Simulation summary

formula & space group & case & theory & remark & result \\
\hline
β-Si3N4 & P63/m & interstitial H, net spin 0 μB at charge +1 and 1 μB at charge 0, in a metastable form at charge +1 & DD-r²SCAN & a lower electronic state was found; one charge is never the lowest (negative U); one vibration describes it poorly; from an extrapolated curve; such values missed their lab check & S (q = 0, from the q = +1 geometry) 40 \\
HfZrO4 & Pc & C on O's site next to interstitial H, an ordered alloy, in its lowest form at each charge & DD-r²SCAN & not checked against measurements & V_rel (q = -3, E_F = VBM) 11.9 Å³; Ω_rel for q = -3 with E_F at the conduction-band minimum 5.4 Å³; strain derivative of the defect formation energy, dE_f/dε, for biaxial tension in the (001) plane, q = -3, E_F at the VBM -141 meV/%; formation energy change per unit tensile strain under [100] uniaxial stress, q = -3, E_F at the valence band maximum 41 meV/% \\
amorphous Si2N2O (1.7 NH2/nm², 3.4 OH/nm², 3.4 NH/nm²) & - & reaction N-H* + SiH3Me → N-SiH2Me* + H2 (SiH3Me = methylsilane), A = 1.18 nm², P = 10 Pa & transition-state theory on rev-vdW-DF2//r²SCAN+rVV10 & this method missed its lab check on sticking probabilities; its edge-sharing tetrahedra may be unusually reactive; one patch of a glass that a learned potential made; the slab has a lower form; with estimated vibrations & log10 of the site-normalised net rate (s⁻¹) at 150 °C, parallel reactions not considered -13.0; log10 of the site-normalised net rate (s⁻¹) at 250 °C, parallel reactions not considered -10.5; log10 of the site-normalised net rate (s⁻¹) at 350 °C, parallel reactions not considered -8.8; log10 of the site-normalised net rate (s⁻¹) at 450 °C, parallel reactions not considered -7.5 \\
OH-terminated amorphous Al2O3 (7.2 OH nm⁻²) & - & reaction O-H* + MoO2Cl2 → O-MoO2Cl* + HCl at a full inhibitor layer of butylamine (bound by BuNH2 + OH* → C4H10N* + H2O; 3.6 per nm²), less one molecule per cell,, lateral cell area: 1.11 nm² & ωB97M-V//r²SCAN+rVV10 & not checked against measurements; one patch of a glass that a learned potential made; the slab has a lower form & reaction energy with the products still adsorbed, referenced to the separated reactants -1.06 eV \\
reaction [Ir(H2O)6]³⁺ + NH3 ⇌ [Ir(NH3)(H2O)5]³⁺ + H2O in aqueous solution & - & - & r²SCAN-D4/SMD//B3LYP-D4 with no outer waters & the same calculation in ωB97M-V/SMD missed its lab check; the method's mean absolute error on like measurements is 8.8 log units & common logarithm of the equilibrium binding constant at 25 °C 15.8 \\
an isolated pair of neutral C and Ir atoms & - & lowest electronic state found, positive if the Ir end is positive & scalar-relativistic r²SCAN & - & μ(R = 0.5 Å) -1.40 D; μ(R = 0.6 Å) -0.98 D; μ(R = 0.7 Å) -2.72 D; μ(R = 0.8 Å) -1.77 D; μ(R = 0.9 Å) -1.21 D; μ(R = 1 Å) -0.56 D \\
amorphous InGaZnO4 with a surface OH concentration of 6.9 per nm² & - & reaction O-H* + O-AlCl2* → (O)2AlCl* + HCl (later ligand exchange; following O-H* + AlCl3 → O-AlCl2* + HCl; the grafted Al is bonded to one O and one OH of the surface), 1.16 nm² slab cell & ωB97M-V//r²SCAN+rVV10 & not checked against measurements; may be largely strain; one patch of a glass that a learned potential made; other bonds change too & energy of reaction to the separated products 1.85 eV \\
breakdown of CCHCCO already adsorbed on ruthenium (10-15) into CCHC* and CO* & - & - & RPBE//rev-vdW-DF2 & - & transition-state energy relative to the adsorbed reactant 0.17 eV \\
Si(100)-(2×1), with one H on each dimer atom & - & surface Si atom (bonded to 3 Si, and to Hf of the adsorbate; level with the adsorbate-free surface's top heavy atom) beside the adsorbed product of the step Si-H* + HfBr4 → Si-HfBr3* + HBr, coverage 0.85 per nm² & r²SCAN on r²SCAN+rVV10 geometries & the product may have lower forms & atoms-in-molecules (AIM) charge on Si in the ground state -0.34 e; Si Bader charge (core-hole state, incl. hole charge) -1.40 e \\
loss of H⁻ from Co(O)H on gas-phase electron attachment to leave neutral CoO & - & - & ωB97M-V//ωB97X-D3(BJ) & not checked against measurements; the double hybrid and the other functionals disagree & thermochemical onset at 0 K 1.66 eV \\
fully H-covered 4H-SiC(0001) with one adatom on each top Si site & - & reaction Si-H* + aniline → Si-NHPh* + H2, A = 0.98 nm², P = 10 Pa & transition-state theory on HSE06-D3(BJ)//r²SCAN+rVV10 & r2SCAN+rVV10 missed its lab check on sticking probabilities; on the hexagonally stacked one of this polytype's two terraces & log10 of the site-normalised net rate (s⁻¹) at 150 °C, parallel reactions not considered -17.1; log10 of the site-normalised net rate (s⁻¹) at 250 °C, parallel reactions not considered -14.0; log10 of the site-normalised net rate (s⁻¹) at 350 °C, parallel reactions not considered -11.9; log10 of the site-normalised net rate (s⁻¹) at 450 °C, parallel reactions not considered -10.4 \\
wurtzite ZnO & P63mc & N on O's site, charge -1, no free-carrier scattering, 1e20 defects/cm³, averaged over directions & PBEsol (partly with r²SCAN force constants) + T-matrix and Boltzmann transport & the same calculation in r2SCAN missed its lab check on dopants that give free carriers; the defect's scattering is probably a little low & phonon thermal conductivity k_ph at 300 K for a Casimir length of 20 nm 9.94 W m⁻¹ K⁻¹; phonon thermal conductivity k_ph at 300 K for a Casimir length of 100 nm 19.7 W m⁻¹ K⁻¹; phonon thermal conductivity k_ph at 300 K for a Casimir length of 1000 nm 32.8 W m⁻¹ K⁻¹ \\
dehydrated a-SiO2 surface carrying free OH groups (1.4 per nm²) alongside strained, exposed Si atoms & - & surface O atom (bonded to Si, and to Al of the adsorbate; 1.8 Å below the adsorbate-free surface's top heavy atom) beside reacted AlMe2(OiPr) (inserted into a surface Si-O bond), surface coverage 0.69 nm⁻² & r²SCAN on r²SCAN+rVV10 geometries & one small patch, and a learned potential made the glass; the surface is metastable, as it has a lower form; other products may be lower & atoms-in-molecules (AIM) charge on O in the ground state -1.63 e; O Bader charge (core-hole state, incl. hole charge) -0.90 e \\
perovskite (BaTiO3)_8 containing 3 substitutional Zr at Ti positions & - & Cm structure, one quasi-random supercell, no external stress, pseudo-cubic axes a, b, c from shortest to longest & LDA & the same calculation in PBEsol on the r2SCAN+rVV10 structure missed its lab check & electronic contribution to the permittivity along a 5.57; clamped-ion permittivity along the b axis 5.44; ε_∞ along c 5.44 \\
breakdown of CH3N(C)CH2CO already adsorbed on nickel (111) into CH3N(C)CH2* and CO* & - & - & rev-vdW-DF2 & - & r‡(C–C), breaking bond 2.28 Å; magnitude of the imaginary vibrational wavenumber at the saddle point, slab kept rigid 373 cm-1; net Bader charge of the adsorbate at the transition state -0.38 e; zero-point energy correction to the forward activation energy -0.06 eV \\
adsorbate-free Cu(111) & - & Cl atom (in ClH2Si; bonded to Si) of the adsorbed product of the step SiH2Cl2 → SiH2Cl* + Cl*, surface coverage 1.14 nm⁻² & r²SCAN ΔSCF on r²SCAN+rVV10 geometries & not checked against measurements; the product may have lower forms & chemical shift of the chlorine 2p3/2 binding energy relative to chlorine bonded to silicon in SiH2Cl2 vapour, corrected by adding the work function of the adsorbate-free surface -2.73 eV; ΔBE_initial(Cl 2p3/2) vs. Cl bonded to Si in SiH2Cl2(g), with Φ of the adsorbate-free surface added 0.14 eV; final-state component ΔE_final of the Cl 2p3/2 shift from Cl bonded to Si in SiH2Cl2 gas, after addition of the work function of the surface without adsorbate -2.87 eV \\